revPBE+D3(BJ) run on stage-1 C8Rb, +2.4% axial strain in the [010] direction (remark: doubtful) finished: DOS within ~0.4 eV of EF = 0.187 states/eV per atom
revPBE run on RuIr2TaO8 [Cmm2] finished: DOS within ~0.4 eV of EF = 0.411 states/eV per atom, spin polarization ratio near the Fermi energy = -4.03 %, maximum atom-resolved spin moment = 0.580 μ_B
DFT (r2SCAN) run on orthorhombic Co8NbTi2W [Pmm2, #25], biaxially strained by +2% in the (010) plane finished: DOS within ~0.4 eV of EF = 1.072 states/eV per atom, spin polarization ratio near the Fermi energy = -13.04 %, maximum atom-resolved spin moment = 1.521 μ_B
DFT (PBE) run on Zr2CN [R-3m] finished: DOS within ~0.4 eV of EF = 0.258 states/eV per atom, total energy with respect to the P-3m1-ordered phase = -26.93 meV atom⁻¹